We ran DFT-r2SCAN on Ba₃CaSb₂O₉ (space group P-3m1) and found that its ε∞ is 4.08, its phonon contribution to the static permittivity is 18.7, its index of refraction (n) is 2.02, its optical anisotropy Δn is 0.003, its optical reflectivity at photon energies below Eg is 0.114 and its electronic contribution to the polarizability is 26.5 Å³ per formula unit.
When SrCuF₄ (space group I4/mcm) is calculated with PBEsol+U, the ε∞ is 2.47, the phonon contribution to the static permittivity is 4.55, the index of refraction (n) is 1.57, the optical anisotropy Δn is 0.035, the optical reflectivity at photon energies below Eg is 0.049 and the electronic contribution to the polarizability is 6.60 Å³ per formula unit.
We ran DFT-HSE06 on olivine-type Mn₂SiSe₄ and found that its ε∞ is 6.65, its index of refraction (n) is 2.58, its optical anisotropy Δn is 0.133, its optical reflectivity at photon energies below Eg is 0.195 and its electronic contribution to the polarizability is 25.1 Å³ per formula unit.
When Sr₂OsH₆ (space group Fm-3m) is calculated with DFT-r2SCAN, the ε∞ is 3.98, the phonon contribution to the static permittivity is 5.60, the index of refraction (n) is 2.00, the optical anisotropy Δn is 0.000, the optical reflectivity at photon energies below Eg is 0.110 and the electronic contribution to the polarizability is 13.1 Å³ per formula unit.